Computed values

Compound & Space group & Functional & Calculated band gap [eV] \\
\hline
MgAlAsO & Pca2_1 & HSE06 & 2.1 \\